Relaxed structures from a DFT study of Co(PF3)3 adsorbed on Co(0001)

They can include metastable forms and reference structures, such as a clean host or a free molecule. Learned potentials proposed many of the starting structures, and made any amorphous part.

A slab (Co101F9P3, net moment 164.4 μB), relaxed in rev-vdW-DF2 with the first 50 atoms held:
113
Lattice="12.3913 0 0 -6.1956 10.7311 0 0 0 25" pbc="T T F"
Co 0 1.431 6
Co 2.478 1.431 6
Co 4.956 1.431 6
Co 7.435 1.431 6
Co 9.913 1.431 6
Co -1.239 3.577 6
Co 1.239 3.577 6
Co 3.717 3.577 6
Co 6.196 3.577 6
Co 8.674 3.577 6
Co -2.478 5.723 6
Co 0 5.723 6
Co 2.478 5.723 6
Co 4.957 5.723 6
Co 7.435 5.723 6
Co -3.717 7.87 6
Co -1.239 7.87 6
Co 1.239 7.87 6
Co 3.717 7.87 6
Co 6.196 7.87 6
Co -4.957 10.016 6
Co -2.478 10.016 6
Co 0 10.016 6
Co 2.478 10.016 6
Co 4.957 10.016 6
Co 1.239 0.715 8.001
Co 3.717 0.715 8.001
Co 6.196 0.715 8.001
Co 8.674 0.715 8.001
Co 11.152 0.715 8.001
Co 0 2.862 8.001
Co 2.478 2.862 8.001
Co 4.957 2.862 8.001
Co 7.435 2.862 8.001
Co 9.913 2.862 8.001
Co -1.239 5.008 8.001
Co 1.239 5.008 8.001
Co 3.717 5.008 8.001
Co 6.196 5.008 8.001
Co 8.674 5.008 8.001
Co -2.478 7.154 8.001
Co 0 7.154 8.001
Co 2.478 7.154 8.001
Co 4.957 7.154 8.001
Co 7.435 7.154 8.001
Co -3.717 9.3 8.001
Co -1.239 9.3 8.001
Co 1.239 9.3 8.001
Co 3.717 9.3 8.001
Co 6.196 9.3 8.001
Co -0.001 1.437 10.045
Co 2.479 1.429 10.042
Co 4.959 1.431 10.04
Co 7.433 1.435 10.033
Co 9.911 1.427 10.033
Co -1.227 3.573 10.04
Co 1.23 3.566 10.04
Co 3.707 3.571 10.028
Co 6.192 3.588 10.039
Co 8.679 3.576 10.033
Co -2.479 5.721 10.04
Co -0.001 5.734 10.027
Co 4.97 5.721 10.041
Co 7.429 5.719 10.044
Co -3.719 7.868 10.043
Co -1.241 7.87 10.042
Co 1.234 7.883 10.039
Co 3.728 7.863 10.029
Co 6.197 7.871 10.043
Co -4.956 10.018 10.043
Co -2.475 10.014 10.043
Co 0.007 10.013 10.045
Co 2.47 10.008 10.039
Co 4.955 10.017 10.04
Co 2.478 5.724 10.068
Co 1.246 0.709 11.978
Co 3.714 0.716 11.975
Co 6.186 0.724 11.973
Co 8.678 0.724 11.963
Co 11.148 0.704 11.973
Co 2.485 2.864 11.987
Co 4.96 2.852 11.965
Co 7.439 2.854 11.961
Co 9.903 2.861 11.962
Co -1.25 5.009 11.965
Co 1.19 4.987 12
Co 3.759 4.978 12.001
Co 8.685 5.012 11.971
Co -0.003 7.147 11.987
Co -2.478 7.157 11.976
Co 2.482 7.205 12.001
Co 4.95 7.161 11.988
Co 7.437 7.165 11.978
Co -3.717 9.301 11.983
Co -1.249 9.297 11.979
Co 3.724 9.31 11.964
Co 6.197 9.299 11.976
Co -0.013 2.847 12.081
Co 6.215 5.003 12.081
Co 1.236 9.319 12.081
Co 2.475 5.72 13.686
P -0.097 2.823 14.137
P 6.279 4.949 14.137
P 1.256 9.406 14.137
F -0.693 1.574 14.914
F 5.709 3.694 14.928
F -0.914 3.936 14.923
F 7.66 5.044 14.912
F 2.629 9.535 14.925
F 0.488 10.559 14.911
F 1.238 2.946 14.999
F 5.516 6.055 14.995
F 0.675 8.197 14.999

A slab (Co101F9P3, net moment 165.8 μB), relaxed in rev-vdW-DF2 with the first 50 atoms held:
113
Lattice="12.3913 0 0 -6.1956 10.7311 0 0 0 25" pbc="T T F"
Co 0 1.431 6
Co 2.478 1.431 6
Co 4.956 1.431 6
Co 7.435 1.431 6
Co 9.913 1.431 6
Co -1.239 3.577 6
Co 1.239 3.577 6
Co 3.717 3.577 6
Co 6.196 3.577 6
Co 8.674 3.577 6
Co -2.478 5.723 6
Co 0 5.723 6
Co 2.478 5.723 6
Co 4.957 5.723 6
Co 7.435 5.723 6
Co -3.717 7.87 6
Co -1.239 7.87 6
Co 1.239 7.87 6
Co 3.717 7.87 6
Co 6.196 7.87 6
Co -4.957 10.016 6
Co -2.478 10.016 6
Co 0 10.016 6
Co 2.478 10.016 6
Co 4.957 10.016 6
Co 1.239 0.715 8.001
Co 3.717 0.715 8.001
Co 6.196 0.715 8.001
Co 8.674 0.715 8.001
Co 11.152 0.715 8.001
Co 0 2.862 8.001
Co 2.478 2.862 8.001
Co 4.957 2.862 8.001
Co 7.435 2.862 8.001
Co 9.913 2.862 8.001
Co -1.239 5.008 8.001
Co 1.239 5.008 8.001
Co 3.717 5.008 8.001
Co 6.196 5.008 8.001
Co 8.674 5.008 8.001
Co -2.478 7.154 8.001
Co 0 7.154 8.001
Co 2.478 7.154 8.001
Co 4.957 7.154 8.001
Co 7.435 7.154 8.001
Co -3.717 9.3 8.001
Co -1.239 9.3 8.001
Co 1.239 9.3 8.001
Co 3.717 9.3 8.001
Co 6.196 9.3 8.001
Co -0.002 1.432 10.044
Co 2.476 1.431 10.046
Co 4.955 1.432 10.046
Co 7.434 1.432 10.045
Co 9.912 1.433 10.044
Co -1.241 3.579 10.045
Co 1.238 3.578 10.045
Co 3.716 3.579 10.046
Co 6.194 3.579 10.046
Co 8.672 3.579 10.045
Co -2.479 5.724 10.045
Co -0.002 5.724 10.045
Co 2.476 5.724 10.044
Co 4.955 5.725 10.039
Co 7.434 5.725 10.045
Co -3.72 7.869 10.045
Co -1.241 7.87 10.045
Co 1.237 7.87 10.044
Co -4.959 10.017 10.039
Co -2.481 10.016 10.046
Co -0.001 10.016 10.045
Co 2.478 10.016 10.039
Co 3.722 7.875 10.057
Co 6.187 7.874 10.058
Co 4.955 10.009 10.057
Co 1.238 0.72 11.982
Co 3.717 0.718 11.984
Co 6.191 0.718 11.983
Co 8.67 0.719 11.981
Co 11.15 0.713 11.987
Co -0.004 2.867 11.982
Co 2.475 2.863 11.985
Co 4.954 2.86 11.984
Co 7.433 2.863 11.984
Co 9.912 2.867 11.981
Co -1.242 5.009 11.987
Co 1.233 5.008 11.981
Co 3.713 5.006 11.981
Co 6.194 5.006 11.982
Co 8.674 5.009 11.981
Co 4.953 7.146 12.021
Co -2.479 7.153 11.981
Co -0.005 7.153 11.981
Co 2.48 7.157 11.988
Co 7.427 7.158 11.989
Co -3.717 9.302 11.981
Co -1.241 9.301 11.984
Co 1.234 9.302 11.982
Co 3.71 9.305 12.023
Co 6.201 9.307 12.021
Co 4.963 8.581 14.018
F 0.677 0.31 14.872
F 9.287 0.344 14.868
F 3.736 5.72 14.875
F 6.134 5.692 14.874
F -4.336 8.956 14.875
F 1.871 9.011 14.866
P 4.947 6.749 14.984
P 3.379 9.512 14.976
P 6.556 9.484 14.983
F 4.95 6.821 16.566
F 3.438 9.476 16.559
F 6.493 9.451 16.565

A slab (Co101F9P3, net moment 164.4 μB), relaxed in rev-vdW-DF2 with the first 50 atoms held:
113
Lattice="12.3913 0 0 -6.1956 10.7311 0 0 0 25" pbc="T T F"
Co 0 1.431 6
Co 2.478 1.431 6
Co 4.956 1.431 6
Co 7.435 1.431 6
Co 9.913 1.431 6
Co -1.239 3.577 6
Co 1.239 3.577 6
Co 3.717 3.577 6
Co 6.196 3.577 6
Co 8.674 3.577 6
Co -2.478 5.723 6
Co 0 5.723 6
Co 2.478 5.723 6
Co 4.957 5.723 6
Co 7.435 5.723 6
Co -3.717 7.87 6
Co -1.239 7.87 6
Co 1.239 7.87 6
Co 3.717 7.87 6
Co 6.196 7.87 6
Co -4.957 10.016 6
Co -2.478 10.016 6
Co 0 10.016 6
Co 2.478 10.016 6
Co 4.957 10.016 6
Co 1.239 0.715 8.001
Co 3.717 0.715 8.001
Co 6.196 0.715 8.001
Co 8.674 0.715 8.001
Co 11.152 0.715 8.001
Co 0 2.862 8.001
Co 2.478 2.862 8.001
Co 4.957 2.862 8.001
Co 7.435 2.862 8.001
Co 9.913 2.862 8.001
Co -1.239 5.008 8.001
Co 1.239 5.008 8.001
Co 3.717 5.008 8.001
Co 6.196 5.008 8.001
Co 8.674 5.008 8.001
Co -2.478 7.154 8.001
Co 0 7.154 8.001
Co 2.478 7.154 8.001
Co 4.957 7.154 8.001
Co 7.435 7.154 8.001
Co -3.717 9.3 8.001
Co -1.239 9.3 8.001
Co 1.239 9.3 8.001
Co 3.717 9.3 8.001
Co 6.196 9.3 8.001
Co -0.02 1.419 10.033
Co 2.472 1.443 10.042
Co 4.959 1.431 10.035
Co 7.442 1.431 10.038
Co 9.93 1.422 10.042
Co 1.257 3.577 10.035
Co 3.713 3.574 10.044
Co 6.193 3.575 10.041
Co 8.673 3.587 10.029
Co -2.484 5.737 10.039
Co 0.011 5.719 10.029
Co 2.482 5.725 10.042
Co 4.955 5.722 10.045
Co 7.432 5.723 10.041
Co -3.709 7.866 10.044
Co -1.246 7.862 10.043
Co 1.237 7.868 10.039
Co 3.719 7.871 10.044
Co 6.198 7.87 10.043
Co -4.953 10.015 10.036
Co -2.479 10.022 10.034
Co -0.001 10.014 10.039
Co 2.477 10.013 10.035
Co -1.236 3.589 10.057
Co 4.956 10.023 10.056
Co 1.248 0.706 11.96
Co 3.724 0.71 11.966
Co 6.195 0.716 11.973
Co 8.653 0.708 11.973
Co 0.049 2.838 11.966
Co 9.851 2.84 11.984
Co 4.971 2.863 11.974
Co 7.424 2.856 11.975
Co 1.23 5.018 11.987
Co 3.717 5.019 11.978
Co 6.198 5.007 11.977
Co 8.673 4.997 11.989
Co -1.237 5.064 12.009
Co 7.428 7.147 11.974
Co 0.01 7.168 11.97
Co 2.476 7.152 11.977
Co 4.954 7.151 11.984
Co -3.724 9.308 11.964
Co -1.232 9.312 11.971
Co 1.239 9.301 11.974
Co 3.708 9.284 11.981
Co 6.196 9.284 11.975
Co 11.146 0.695 12.131
Co 2.497 2.862 12.084
Co -2.483 7.171 12.082
Co -1.232 3.556 13.669
P 2.576 2.831 14.139
P -2.482 7.255 14.139
P 11.09 0.46 14.167
F 2.173 1.515 14.932
F 3.929 3.11 14.92
F -1.117 7.391 14.939
F -3.261 8.408 14.903
F 3.607 10.686 14.943
F 1.671 3.829 14.994
F -3.067 6.047 14.997
F 5.946 10.325 14.972
F 11.276 1.805 15.12

A slab (Co101F9P3, net moment 165.7 μB), relaxed in rev-vdW-DF2 with the first 50 atoms held:
113
Lattice="12.3913 0 0 -6.1956 10.7311 0 0 0 25" pbc="T T F"
Co 0 1.431 6
Co 2.478 1.431 6
Co 4.956 1.431 6
Co 7.435 1.431 6
Co 9.913 1.431 6
Co -1.239 3.577 6
Co 1.239 3.577 6
Co 3.717 3.577 6
Co 6.196 3.577 6
Co 8.674 3.577 6
Co -2.478 5.723 6
Co 0 5.723 6
Co 2.478 5.723 6
Co 4.957 5.723 6
Co 7.435 5.723 6
Co -3.717 7.87 6
Co -1.239 7.87 6
Co 1.239 7.87 6
Co 3.717 7.87 6
Co 6.196 7.87 6
Co -4.957 10.016 6
Co -2.478 10.016 6
Co 0 10.016 6
Co 2.478 10.016 6
Co 4.957 10.016 6
Co 1.239 0.715 8.001
Co 3.717 0.715 8.001
Co 6.196 0.715 8.001
Co 8.674 0.715 8.001
Co 11.152 0.715 8.001
Co 0 2.862 8.001
Co 2.478 2.862 8.001
Co 4.957 2.862 8.001
Co 7.435 2.862 8.001
Co 9.913 2.862 8.001
Co -1.239 5.008 8.001
Co 1.239 5.008 8.001
Co 3.717 5.008 8.001
Co 6.196 5.008 8.001
Co 8.674 5.008 8.001
Co -2.478 7.154 8.001
Co 0 7.154 8.001
Co 2.478 7.154 8.001
Co 4.957 7.154 8.001
Co 7.435 7.154 8.001
Co -3.717 9.3 8.001
Co -1.239 9.3 8.001
Co 1.239 9.3 8.001
Co 3.717 9.3 8.001
Co 6.196 9.3 8.001
Co -0.001 1.431 10.044
Co 2.476 1.431 10.044
Co 4.954 1.433 10.044
Co 7.432 1.435 10.035
Co 9.911 1.435 10.046
Co -1.242 3.576 10.045
Co 1.237 3.578 10.044
Co 3.718 3.576 10.045
Co -2.482 5.722 10.036
Co -0.002 5.723 10.044
Co 2.476 5.724 10.042
Co 4.959 5.723 10.036
Co -3.721 7.87 10.045
Co -1.24 7.871 10.042
Co 1.238 7.87 10.045
Co 3.716 7.871 10.043
Co 6.196 7.871 10.044
Co -4.958 10.017 10.044
Co -2.479 10.016 10.044
Co -0.002 10.017 10.043
Co 2.477 10.017 10.042
Co 4.955 10.017 10.044
Co 6.201 3.58 10.067
Co 8.667 3.584 10.066
Co 7.43 5.717 10.066
Co 1.237 0.717 11.986
Co 3.713 0.714 11.981
Co 6.193 0.713 11.975
Co 8.668 0.709 11.972
Co 11.15 0.714 11.98
Co 7.441 2.849 12.03
Co 0 2.863 11.98
Co 2.473 2.863 11.98
Co 4.957 2.861 12
Co 9.908 2.867 12.001
Co -1.239 5.012 11.975
Co 1.236 5.01 11.985
Co 3.71 5.016 11.971
Co 6.18 5.006 12.034
Co 8.678 5.025 12.032
Co -2.473 7.158 11.972
Co 0 7.156 11.983
Co 2.474 7.157 11.983
Co 4.951 7.156 11.974
Co 7.431 7.154 11.999
Co -3.718 9.305 11.98
Co -1.241 9.302 11.985
Co 1.236 9.299 11.983
Co 3.715 9.3 11.985
Co 6.191 9.305 11.981
Co 7.445 4.282 14.029
F 4.593 3.052 14.843
F 7.8 7.366 14.846
F 7.879 1.213 14.941
F 9.94 2.436 14.854
F 4.57 5.449 14.941
F -2.506 6.185 14.949
P 8.38 2.721 15.012
P 5.623 4.258 15.008
P 8.329 5.871 15.013
F 8.389 2.813 16.593
F 5.694 4.197 16.588
F 8.236 5.84 16.592

A slab (Co101F9P3, net moment 164.4 μB), relaxed in rev-vdW-DF2 with the first 50 atoms held:
113
Lattice="12.3913 0 0 -6.1956 10.7311 0 0 0 25" pbc="T T F"
Co 0 1.431 6
Co 2.478 1.431 6
Co 4.956 1.431 6
Co 7.435 1.431 6
Co 9.913 1.431 6
Co -1.239 3.577 6
Co 1.239 3.577 6
Co 3.717 3.577 6
Co 6.196 3.577 6
Co 8.674 3.577 6
Co -2.478 5.723 6
Co 0 5.723 6
Co 2.478 5.723 6
Co 4.957 5.723 6
Co 7.435 5.723 6
Co -3.717 7.87 6
Co -1.239 7.87 6
Co 1.239 7.87 6
Co 3.717 7.87 6
Co 6.196 7.87 6
Co -4.957 10.016 6
Co -2.478 10.016 6
Co 0 10.016 6
Co 2.478 10.016 6
Co 4.957 10.016 6
Co 1.239 0.715 8.001
Co 3.717 0.715 8.001
Co 6.196 0.715 8.001
Co 8.674 0.715 8.001
Co 11.152 0.715 8.001
Co 0 2.862 8.001
Co 2.478 2.862 8.001
Co 4.957 2.862 8.001
Co 7.435 2.862 8.001
Co 9.913 2.862 8.001
Co -1.239 5.008 8.001
Co 1.239 5.008 8.001
Co 3.717 5.008 8.001
Co 6.196 5.008 8.001
Co 8.674 5.008 8.001
Co -2.478 7.154 8.001
Co 0 7.154 8.001
Co 2.478 7.154 8.001
Co 4.957 7.154 8.001
Co 7.435 7.154 8.001
Co -3.717 9.3 8.001
Co -1.239 9.3 8.001
Co 1.239 9.3 8.001
Co 3.717 9.3 8.001
Co 6.196 9.3 8.001
Co -0.001 1.426 10.04
Co 2.485 1.426 10.042
Co 4.956 1.437 10.043
Co 7.435 1.431 10.034
Co 9.913 1.431 10.044
Co -1.236 3.586 10.042
Co 1.242 3.552 9.993
Co 6.193 3.579 10.037
Co 8.674 3.576 10.034
Co -2.473 5.718 10.043
Co -0.014 5.73 10.042
Co 7.43 5.721 10.043
Co -3.711 7.865 10.046
Co -1.238 7.869 10.039
Co 1.226 7.879 10.042
Co 3.74 7.879 9.993
Co 6.203 7.866 10.042
Co -4.951 10.012 10.041
Co -2.471 10.012 10.046
Co 0.007 10.014 10.043
Co 2.472 10.009 10.042
Co 4.961 10.019 10.04
Co 3.713 3.596 10.067
Co 2.487 5.718 10.066
Co 4.938 5.718 10.067
Co 1.19 4.933 11.935
Co 2.519 7.234 11.935
Co 1.24 0.707 11.979
Co 3.717 0.711 11.979
Co 6.19 0.73 11.972
Co 8.675 0.725 11.975
Co 11.154 0.714 11.983
Co -0.009 2.838 11.962
Co 2.462 2.844 11.971
Co 4.957 2.857 11.982
Co 7.432 2.863 11.964
Co 9.905 2.856 11.975
Co 6.2 5.009 11.981
Co 8.659 5.006 11.972
Co 0.034 7.135 12.034
Co -2.466 7.159 11.973
Co 4.963 7.177 11.971
Co 7.439 7.157 11.979
Co -3.713 9.298 11.982
Co -1.237 9.287 11.973
Co 3.733 9.32 11.962
Co 6.203 9.304 11.979
Co -1.265 4.996 12.097
Co 1.236 9.329 12.097
Co 3.698 5.019 12.219
Co 1.839 6.092 13.709
P -1.335 5.009 14.142
P 1.191 9.384 14.142
P 4.24 4.709 14.171
F 4.326 3.291 14.879
F 5.51 5.347 14.877
F -2.313 5.961 14.948
F -0.124 9.75 14.948
F -1.621 3.696 14.983
F -0.004 5.428 15.006
F 1.5 8.023 15.006
F 2.181 10.293 14.982
F 3.176 5.322 15.297
